{"compound": "trigonal Ru2RaO6", "space_group": "P-31m", "method": "DFT (r2SCAN)", "E(VB) − E(VB−1) in the spin channel of the valence-band maximum [eV]": 0.58}
{"compound": "ScAuGa2", "space_group": "P4/mmm", "method": "DFT (r2SCAN)", "formation energy from the elements [eV atom⁻¹]": -0.6}
{"compound": "hexagonal Ir3ScB2", "space_group": "P6/mmm", "method": "DFT (r2SCAN)", "product of resistivity and electron mean free path along the least favourable axis [×10⁻¹⁶ Ω m²]": 25.3}
{"compound": "tetragonal Al9Ag4Sr", "space_group": "I4/mcm", "method": "DFT (r2SCAN)", "lightness in the CIE L*a*b* color space": 87, "CIELAB a*": -1, "b* value": 1, "CIELAB chroma": 1}